Calculated properties

With transition-state theory on rev-vdW-DF2//r²SCAN+rVV10, we obtain for HfCl4 adsorbed on a full inhibitor layer of butylphosphonic acid (bound by BuPO3H2 + OH* → PC4H10O3* + H2O; 3.3 per nm²), less one molecule per cell, on non-crystalline HfO2 with 6.7 surface OH groups per square nanometer (1.19 nm² cell, gas at 10 Pa) (remark: not checked against measurements; one patch of a glass that a learned potential made; with estimated vibrations) a lg θeq for molecular adsorption at 250 °C, with no reactions considered of -0.2.
With transition-state theory on optB88-vdW//r²SCAN+rVV10, we obtain for H2O adsorbed on a full inhibitor layer of (dimethylamino)trimethylsilane (bound by SiMe3(NMe2) → SiC5H14N* + ½ H2; 1.9 per nm²) on bare Ru(0001) (1.57 nm² cell, gas at 10 Pa) (remark: r2SCAN+rVV10 missed its lab check on layers' densities and losses) a lg θeq for molecular adsorption at 250 °C, with no reactions considered of -8.0.
With transition-state theory on r²SCAN+rVV10, we obtain for RuO4 adsorbed on a full inhibitor layer of pivalic acid (bound by tBuCOOH + NH2* → C5H9O2* + NH3; 3.4 per nm²), less one molecule per cell, on amorphous Si3N4 with 4.3 NH2 and 4.3 NH per 100 Å² of surface (1.16 nm² cell, gas at 10 Pa) (remark: not checked against measurements; one patch of a glass that a learned potential made; the slab has a lower form; with estimated vibrations) a lg θeq for molecular adsorption at 250 °C, with no reactions considered of -5.0.
With transition-state theory on optB88-vdW//r²SCAN+rVV10, we obtain for WF6 adsorbed on a full inhibitor layer of (dimethylamino)trimethylsilane (bound by SiMe3(NMe2) + H* → SiC3H9* + C2H7N; 2.8 per nm²), less one molecule per cell, on non-crystalline SiO2 with 4.1 surface OH groups per square nanometer (1.45 nm² cell, gas at 10 Pa) (remark: not checked against measurements; one patch of a glass that a learned potential made; the slab has a lower form; with estimated vibrations) a lg θeq for molecular adsorption at 400 °C, with no reactions considered of -8.7.
With transition-state theory on optB88-vdW//r²SCAN+rVV10, we obtain for TaCl5 adsorbed on a full inhibitor layer of butanethiol (bound by BuSH → C4H9* + S* + ½ H2; 2.7 per nm²), less one molecule per cell, on bare tungsten(110) (1.48 nm² cell, gas at 10 Pa) (remark: not checked against measurements; with estimated vibrations) a lg θeq for molecular adsorption at 400 °C, with no reactions considered of 0.0.
Calculations on MoO2Cl2 adsorbed on a full inhibitor layer of HCOOH (bound by HCOOH + OH* → CHO2* + H2O; 4.5 per nm²) on non-crystalline Al2O3 with 7.2 surface OH groups per square nanometer (1.11 nm² cell, gas at 10 Pa) with transition-state theory on r²SCAN+rVV10 (remark: not checked against measurements; one patch of a glass that a learned potential made; the slab has a lower form; with estimated vibrations) yield a lg θeq for molecular adsorption at 400 °C, with no reactions considered of -6.4.
With transition-state theory on rev-vdW-DF2//r²SCAN+rVV10, we obtain for MoCl5 adsorbed on a full inhibitor layer of 1-hexyne (bound by BuCCH → C6H9* + ½ H2; 5.6 per nm²), less one molecule per cell, on pristine TiN(100) (1.78 nm² cell, gas at 10 Pa) (remark: not checked against measurements; the adsorbed precursor is ionized, so this holds only at about one per cell; with estimated vibrations) a lg θeq for molecular adsorption at 400 °C, with no reactions considered of -4.2.
Calculations on thiophene adsorbed on bare molybdenum(110) (1.12 nm² cell, gas at 10 Pa) with transition-state theory on rev-vdW-DF2//r²SCAN+rVV10 (remark: this method missed its lab check on desorption) yield a lg θeq for molecular adsorption at 250 °C, with no reactions considered of 0.0.